Calculated properties

We ran r2SCAN shifted to the HSE06 gap on Ba₂CaO₄Sr (P2/m, monoclinic) and found that its n∞ is 1.89, its high-frequency relative permittivity is 3.59, its RI at 589 nm is 1.93, its birefringence Δn at long wavelengths is 0.002, its optical birefringence at 589 nm is 0.004 and its Abbe no. is 30.
When Ga₂Sr₈Zn (C2/m, monoclinic) is calculated with DFT-r2SCAN, the asymmetry parameter of the electric field gradient at Zn is 0.91, the main component Vzz of the EFG tensor at Ga is -4.48 ×10²¹ V/m², the asymmetry parameter of the electric field gradient at Ga is 0.74, the modulus of the gallium nuclear quadrupole coupling e²Qq/h is 18.5 MHz and the highest NQR transition frequency for Ga is 10.1 MHz.
We ran DFT-r2SCAN on Pd₂PtZn₂ (Cmmm, orthorhombic) and found that its DOS(EF) is 0.25 per eV per atom.
We ran r2SCAN+rVV10 on Al₄HgMnSe₈ (P4̄, tetragonal) and found that its ΔEf is -0.90 eV/atom.
We ran r2SCAN+rVV10 shifted to the HSE06 gap on SiCl2 (Pnma) and found that its n∞ is 1.86, its high-frequency relative permittivity is 3.45, its RI at 589 nm is 1.95, its birefringence Δn at long wavelengths is 0.134, its optical birefringence at 589 nm is 0.298 and its Abbe no. is 7.4.
When AgFe₂O₈Sr₃ (Pmm2, orthorhombic) is calculated with r2SCAN+U (remark: metallic, and in good metals electrons carry most of the heat), the B/G is 2.11, the longitudinal elastic wave velocity (vl) is 6.22 km/s, the shear sound velocity is 3.35 km/s, the Debye sound velocity vD is 3.74 km/s, the Debye temperature is 476 K and the amorphous limit of the lattice thermal conductivity is 1.3 W/mK.
We ran DFT-r2SCAN on Cu₄GeSb₃Sr₂ (P4̄m2, tetragonal) and found that its dNN(Cu–Sb) is 2.60 angstrom, its dNN(Cu–Ge) is 2.61 angstrom and its dNN(Sr–Sb) is 3.38 angstrom.
When C15H10N4O2 (P-1) is calculated with r2SCAN+rVV10, the mean atoms-in-molecules (AIM) basin volume for C is 9.7 Å^3, the mean atoms-in-molecules (AIM) basin volume for H is 6.0 Å^3, the mean atoms-in-molecules (AIM) basin volume for O is 14.7 Å^3 and the mean atoms-in-molecules (AIM) basin volume for N is 13.0 Å^3.